Simulation summary

AgAu₂Sb [Pmc2₁, no. 26] | HSE06 | calculated SOC-corrected band gap: 0.00 eV
CaYRhGe2 [C2/m] | r²SCAN | plasma frequency: 2.29 eV | rms band velocity at the Fermi level: 3.17 ×10⁵ m/s | bulk resistivity × electron mean free path: 32.1 ×10⁻¹⁶ Ω m² | lowest plasma frequency ω_p: 1.60 eV | Drude plasma energy (maximum over directions): 2.83 eV | ρλ along the most favorable axis: 21.3 ×10⁻¹⁶ Ω m²